Simulation summary

glassy Ga2O3, H atom (neighbours Ga at 1.56 Å (which has 3 O), Ga at 1.92 Å (4 O); nearest O at 2.17 and 2.56 Å) at an O vacancy holding one H (charge +1; as H on metal; the missing O was bonded to 4 Ga; nearest metals Ga at 1.8 Å, Ga at 2.1 Å, Ga at 2.2 Å, Ga at 2.3 Å and Ga at 3.4 Å)
functional: HSE06 on r²SCAN geometries
remark: such values missed their lab check, which had only other elements; a learned potential made the glass
quadrupolar coupling C_Q(²H): 0.086 MHz
asymmetry parameter η of the electric field gradient tensor: 0.33

gas-phase dissociative electron attachment e⁻ + HfCp2(NH2) → HfCp(NH2) + Cp⁻
functional: r²SCAN-D4//ωB97X-D3(BJ)
remark: not checked against measurements
reaction threshold energy from thermochemistry at 0 K: 2.97 eV